At the DFT (r2SCAN) level, a tantalum atom occupying a gallium lattice site (Ta(Ga)) in cubic gallium(III) phosphide (spin magnetic moments of 1 and 2 μB in charge states +1 and 0, respectively) (remark: from an extrapolated curve; such barriers missed their lab check, and real ones can be far lower) shows a hole capture barrier E_b (classical, CCD, initial charge state q = 0) of 0.57 eV.
At the r²SCAN+rVV10 level, a shorted capacitor of tetragonal (P4mm) PbTiO3 (001) between Al(001) electrodes (16 cation planes thick, ending in TiO2 below and PbO above, fcc Al strained to fit the film, abrupt single-domain model) (remark: not checked against measurements) shows a lower principal misfit strain in the electrode fitted to the film (+ tensile, − compressive) of -2.6 % and a major principal strain imposed on the electrode to fit the film (positive in tension) of -2.6 %.
According to r²SCAN with semicore states, an In atom (bonded to 6 O at 2.09 to 2.23 Å) in amorphous indium gallium zinc oxide with an atomic ratio of In:Ga:Zn = 3:2:1 (pristine, quenched model 4) (remark: such values missed their lab check, which had only other elements; a learned potential made the glass) has a quadrupole coupling constant C_Q of ¹¹⁵In of -179 MHz.
According to DD-r²SCAN, a substitutional rhodium atom (Rh(C)) in diamond (carbon) (spin magnetic moments of 0 and 1 μB in charge states +1 and 0, respectively) (remark: such values missed their lab check) has a vertical transition energy for radiative electron capture, initial charge state +1 of 2.26 eV, an E_opt (vertical), electron photoionization to the conduction band from charge 0 of 2.92 eV, a vertical transition energy for radiative hole capture, initial charge state 0 of 2.67 eV and a vertical hole photoionization energy of the defect in charge state +1 of 3.32 eV.
At the PBE0-D3(BJ)//ωB97X-D3(BJ) level, the gas-phase reaction CpRh(CO)2 + PH₃ → Rh(PH₂)(CO)₂ + C5H6 (remark: the same calculation in ωB97M-V missed its lab check on activation energies; the saddle lies below the separated products) shows an activation enthalpy at 298 K relative to the separated reactants on the singlet surface of 70.2 kJ/mol.
At the DFT (r2SCAN) level, ZrO₂:(La,Mo) in the polar Pca2₁ phase, on 12.5% and 6.25% of cation sites respectively (zero stress, one Zr₂₆La₄Mo₂O₆₄ special quasirandom structure (SQS)) (remark: not checked against measurements; uncertain, as one strain is very soft) shows a polycrystalline bulk modulus in the Hill approximation of 125 GPa and a Hill average of the shear modulus, μ_H of 68 GPa.
At the optB86b-vdW on r²SCAN geometries level, a potassium atom occupying a molybdenum lattice site (K(Mo)) in trimolybdenum silicide (Pm3̄n, cubic) (element-rich limits at μ_i = μ_i(pure element) or where a vacancy formation energy reaches zero, other compounds neglected) (remark: not checked against measurements) shows a dissolution energy of K from bulk K (Mo-rich) of 6.09 eV and a dissolution energy of K from bulk K (Si-rich) of 5.68 eV.
According to rev-vdW-DF2, outward migration of P at the γ-TiAl(110) surface with Al termination (indices of the four-atom cell, 1.5 P atoms/nm², from its most stable site 2.15 to 5 Å deep to that up to 2.15 Å deep) (remark: not checked against measurements; metastable, as a structure with a displaced host atom lies over 1 eV lower; a whole plane shifted sideways, so it may depend on the slab's size; not the effective barrier, as the route passes a lower minimum that would trap the atom) has a transition-state energy relative to the initial state, excluding zero-point energy of 1.46 eV.
According to hybrid DFT (HSE06), Hg on Ga's site in beta-Ga2O3 (C2/m) (charge 0, spin 1/2, on the Ga site with 6 O at a mean 2.00 Å, about C1 symmetry, nucleus: O with 3 Ga at 1.87 to 2.10 Å and 1 Hg at 2.23 Å, 2.23 Å from the atom with the most spin) has a p-orbital spin population in the atom's PAW sphere of 0.126 electrons.
According to hybrid DFT (HSE06), a bismuth atom occupying a sulfur lattice site (Bi(S)) in 3R-molybdenum(IV) sulfide (R3m, rhombohedral) (Wyckoff 3a site, 3-fold coordinated by Mo, mean neighbour distance 2.40 Å) has a Bi–Mo nearest-neighbour bond length for charge -1 of 2.79 Å and an off-centre displacement of the Bi atom at charge -1 of 0.51 Å.
At the LAK on r²SCAN geometries level, 3C-SiC (F-43m) with Tl on 3.12% of the C sites (1.5×10²¹ cm⁻³) (periodic array of neutral dopants, at the undoped r2SCAN lattice, no spin-orbit coupling) (remark: not checked against measurements) shows a calculated band center of the majority-spin Tl p states within the gap relative to E_VBM of 1.66 eV, a calculated onset of the majority-spin Tl p-derived gap state above the VBM of 1.30 eV, a calculated upper band edge of the in-gap Tl p level (majority spin) above the VB edge of 1.95 eV, an occupied fraction of the majority-spin Tl p-derived defect level in the energy gap of 100 % and a majority-spin Tl p gap-level weight on Tl of 31 %.
According to harmonic transition-state theory on optB88-vdW//rev-vdW-DF2, the formation of SiI₂* and iPr-amd* from SiI₂N(C(CH₃)(NCH(CH₃)₂))(CH(CH₃)₂)* on the CoSi₂(110) surface terminated by Co and Si atoms (iPr-amd: N,N'-diisopropylacetamidinate) (remark: the same calculation in rev-vdW-DF2 missed its lab check on barriers; an adsorbate has partly split; further bonds break past the saddle) has a 300 °C reverse rate constant per site at unit coverages, log10(k/s⁻¹) of 2.3.
According to PBEsol on r²SCAN geometries, a platinum atom occupying a niobium lattice site (Pt(Nb)) in Nb₄N₃ (I4/mmm, tetragonal) (most stable of the symmetry-inequivalent sites, chemical-potential limits from the pure elements or the onset of spontaneous vacancies, other compounds neglected) (remark: not checked against measurements) has a dissolution energy of Pt from bulk Pt (Nb-rich) of 3.28 eV and a dissolution energy of Pt from bulk Pt (N-rich) of 1.24 eV.
At the CCSD(T)//ωB97X-D3(BJ) level, the gas-phase ion-pair formation e⁻ + NbCl5(AsH3) → NbCl5⁻ + AsH3⁺ + e⁻ (remark: not checked against measurements) shows a minimum energy thermochemically required for the reaction at 0 K of 6.90 eV.
At the r²SCAN with semicore states level, an In atom (bonded to 5 O at 2.09 to 2.18 Å) in amorphous indium zinc oxide with an atomic In:Zn ratio of 2:1 (pristine, quenched model 5) (remark: such values missed their lab check, which had only other elements; a learned potential made the glass) shows a quadrupole coupling constant C_Q of ¹¹⁵In of 169 MHz.
According to DFT (r2SCAN), H_i near the SiO₂/Si₀.₇₅Ge₀.₂₅(110) interface, Si₀.₇₅Ge₀.₂₅ strained to Si (4.3 Å into the amorphous SiO2 from interface 1, bonded to 1 Si at charge +1, bonded to 1 Si at charge -1, Fermi level at the VBM of Si0.75Ge0.25, against H2 molecules) (remark: one site in one model; not checked against measurements) has a ΔH_f (q = 0) of 2.26 eV.